Simulation summary

| compound | symmetry | system | method | remark | result |
|---|---|---|---|---|---|
| Al | Fm-3m | (100) biaxial tension, equal in-plane strains, zero out-of-plane normal stress | r2SCAN meta-GGA | - | lowest vibrational frequency of a small supercell biaxially strained by 8% (rigid translations removed, imaginary shown as negative) 1.13 THz |
| gas-phase dissociative electron attachment e⁻ + RhCp(C2H4)2 → Rh(C2H4)2⁻ + Cp | - | - | r²SCAN-D4//ωB97X-D3(BJ) | not checked against measurements | thermochemical threshold Eth(0 K) 2.29 eV |
| wurtzite CdSe | P63mc | Ti-on-Cd substitution | r²SCAN+rVV10 with HSE06 band edges | such peaks were too low in GaN; this method missed its lab check on levels | PL peak position for radiative electron capture by the +2 charge state 0.50 eV |
| amorphous InGaZnO4 generated with a cooling rate of 270 K/ps | - | 24 Zn atoms, pristine structure from quench run 5 | r²SCAN with semicore states | such values missed their lab check; a learned potential made the glass | ⁶⁷Zn C_Q magnitude averaged over all sites 23.1 MHz; ⟨abs(C_Q)⟩ of ⁶⁷Zn over the 21 sites with 4 Zn–O bonds each 23.0 MHz; ⟨abs(C_Q)⟩ of ⁶⁷Zn over the 3 sites with 5 Zn–O bonds each 23.6 MHz |